First-principles data

Q: What does DFT-PBEsol give for Pb3Sr4 (space group I-43d, cubic) (remark: doubtful: it includes the strain energy of another functional's geometry)?
A: The formation energy is -0.43 eV per atom.

Task: estimate the MACE-MPA-0 (machine-learned potential) result for SnSiO4 (space group P321, trigonal).
Answer: formation energy -2.19 eV per atom

Q: What does SevenNet-0 (machine-learned potential) give for Zn5CaO6 (space group R3, rhombohedral)?
A: The formation energy is -1.69 eV per atom.

Q: What does SevenNet-l3i5 (machine-learned potential) give for TaZnNdSrO6 (space group F-43m, cubic) (remark: not the ground state)?
A: The formation energy is -2.67 eV per atom.